{"formula": "Ni3Sn-type Ni3In (0001)", "case": "film thickness 8.3 Å", "xc": "HSE", "remark": "doubtful", "work function [eV]": 4.39}
{"formula": "ZrNbO4 (001)", "sg": "C2/m, no. 12", "case": "film thickness 19.2 Å", "xc": "HISS", "remark": "doubtful: a missing or small moment may come from starting with too little spin, or none", "work function [eV]": 2.32}
{"formula": "TaMo2C (11-20)", "sg": "P63/mmc, no. 194", "case": "film thickness 4.5 Å", "xc": "HSE03", "work function [eV]": 3.91}
{"formula": "NiAs-type CoS (10-10)", "case": "film thickness 11.4 Å", "xc": "r²SCAN", "work function [eV]": 5.28, "experiment": "CoS (P63/mmc): work function 4.21 eV (powder, UPS)"}
{"formula": "Mn2AlSi", "case": "(100) thin film, ~8 Å thick, indexed on the ordered crystal's axes, outermost Al replaced by Zn", "xc": "r²SCAN", "remark": "doubtful", "work function [eV]": 4.57}
{"formula": "BaScAu", "sg": "P4/nmm", "case": "(100) surface, 7.2 Å film", "xc": "HSE12s+SOC", "work function [eV]": 2.50}
{"formula": "Nb7Rh6 (10-11)", "sg": "R-3m, no. 166", "case": "film thickness 13.3 Å", "xc": "HSE", "work function [eV]": 4.19}
{"formula": "V2Se3 (010)", "sg": "P-1, no. 2", "case": "film thickness 13.2 Å", "xc": "GGA-PBEsol", "remark": "not the ground state", "work function [eV]": 4.83}
{"formula": "BaCu2Al (010)", "sg": "Pmmn, no. 59", "case": "film thickness 10.4 Å", "xc": "vdW-DF2", "work function [eV]": 3.21}
{"formula": "PdF4 (100)", "sg": "Fdd2, no. 43", "case": "film thickness 13.8 Å", "xc": "DFT-LDA", "work function [eV]": 8.91}
{"formula": "SrAu2Ga2Sn", "case": "(11-20) film, about 9 Å thick, with Ag for the outermost Au", "xc": "HSE", "work function [eV]": 3.76}
{"formula": "TaTe2", "case": "vanadium-on-tantalum substitution in a sheet, 1/12 substitution", "xc": "mBEEF", "work function [eV]": 5.16}
{"formula": "CaMgSb (100)", "sg": "I4/mmm, no. 139", "case": "film thickness 8.8 Å", "xc": "GGA-PBEsol", "work function [eV]": 3.66}
{"formula": "Ti4CuAl3", "sg": "R3m", "case": "(11-20) surface, 4.3 Å film", "xc": "HSE", "work function [eV]": 3.74}
{"formula": "Mn2Fe (100)", "sg": "C2/m, no. 12", "case": "film thickness 4.3 Å", "xc": "HISS", "remark": "doubtful", "work function [eV]": 4.23}
{"formula": "La3W2N6 (101)", "sg": "I4/mmm, no. 139", "case": "film thickness 11.7 Å", "xc": "HSE", "work function [eV]": 2.71}